Calculated properties

| Compound | Space group | System | Theory | Remark | Result |
|---|---|---|---|---|---|
| Fm-3m SrS(100) on I-4m2 KGa3(112) | - | - | r2SCAN+rVV10 | - | W_sep 0.498 J/m2; shortest nearest-neighbor distance across the interface 2.48 Å; interface dipole Δ -0.488 eV |
| P63mc beryllium oxide (11-20) on P212121 arsenic pentoxide (110) | - | - | r2SCAN+rVV10 | - | shortest nearest-neighbor distance across the interface 1.56 Å |
| Pnma GeSe(001) on Fm-3m CeO2(110) | - | - | r2SCAN+rVV10 | - | W_sep 0.736 J/m2; shortest nearest-neighbor distance across the interface 1.74 Å; interface dipole Δ 0.238 eV |
| WTe3O12 | P-1 | partner: Ag(001), face: (1 1 0) | r2SCAN+rVV10 | - | work of adhesion to Ag(001) (r2SCAN+rVV10) 2.01 J/m2; ratio of work of adhesion to work of cohesion for the interface with Ag(001) (DFT, r2SCAN+rVV10) 0.79; excess energy per unit area of the interface with silver (001) at the r²SCAN+rVV10 level 0.75 J/m2 |
| monolayer platinum diselenide in contact with copper(100) | - | - | r2SCAN+rVV10 | - | ideal work of separation (unrelaxed) 1.27 J/m2; interlayer spacing at the contact 2.23 Å; contact work function 4.68 eV; vacuum level shift on adding the 2D layer 0.220 eV |
| chalcopyrite CuBS2 | - | - | DFT-r2SCAN | - | mean atomic volume 14.1 Å³/atom |
| C2/m CuAl(001) on F-43m zinc telluride (100), fit 2 | - | - | r2SCAN+rVV10 | - | shortest nearest-neighbor distance across the interface 2.52 Å; interface dipole Δ 0.0736 eV |
| Fm-3m lithium chloride (100)/F-43m boron nitride (100) interface | - | - | r2SCAN+rVV10 with HSE06 band edges | - | valence band discontinuity ΔEv (positive if higher in LiCl) -2.28 eV; conduction band discontinuity ΔEc (positive if higher in LiCl) -0.177 eV |
| Fm-3m magnesium oxide (100) on F-43m boron arsenide (100) | - | - | r2SCAN+rVV10 | - | W_sep 1.10 J/m2; shortest nearest-neighbor distance across the interface 1.53 Å; interface dipole Δ -2.70 eV |
| SnGa2BeP4 | I-42m | - | DFT-r2SCAN | - | mean atomic volume 20.1 Å³/atom |
| P42/mnm germanium dioxide (101) on Fm-3m sodium telluride (111) | - | - | r2SCAN+rVV10 | - | W_sep 0.644 J/m2; shortest nearest-neighbor distance across the interface 2.24 Å; interface dipole Δ 1.98 eV |
| Pa-3 copper disulfide (100)/Fm-3m lithium telluride (111) interface | - | - | r2SCAN+rVV10 with HSE06 band edges | this method failed a lab check: a barrier's change between two metals on one substrate | ΦBn 2.88 eV; ΦBp 0.0350 eV |
| CoAl(110) on Ti-ended Ti3SiC2(0001) (312 MAX structure) | - | - | r2SCAN+rVV10 | - | W_sep 4.64 J/m2; work of adhesion (limited to the metal's work of cohesion) 4.64 J/m2; metal–substrate distance 2.32 Å |
| Cmcm TaB(010) on F-43m BAs(110) | - | - | r2SCAN+rVV10 | this method failed a lab check: work of separation | W_sep 3.79 J/m2 |
| Fm-3m BaSe(100) on Pnma GeS(001) | - | - | r2SCAN+rVV10 | - | W_sep 0.305 J/m2; shortest nearest-neighbor distance across the interface 2.59 Å; interface dipole Δ -0.770 eV |
| Im-3m molybdenum(110) on I41/amd hafnium silicate (101), fit 2 | - | - | r2SCAN+rVV10 | - | shortest nearest-neighbor distance across the interface 2.22 Å; interface dipole Δ 1.55 eV |